| formula | symmetry | case | theory | result |
|---|---|---|---|---|
| SnGe5Si8 | R3m | neutral Ge interstitial, 42-atom cell | DFT-r2SCAN | maximum atomic displacement in the host lattice 1.733 Å |
| monoclinic HgFr4P2 | C2/m, no. 12 | - | B3LYP | calculated energy band gap 1.21 eV |
| monoclinic ZnAg4 | C2/m, no. 12 | gold substituting for silver (Au(Ag)) (next to 8 Ag and 4 Zn), 1 of 28 replaced | DFT-HSE06 | DOS within ~0.4 eV of E_F 0.230 states/eV per atom |
| (001) monoclinic PbLiCsSe2 surface | C2/m, no. 12 | t_film = 9.8 Å | DFT-HSE06 | calculated energy band gap 2.13 eV |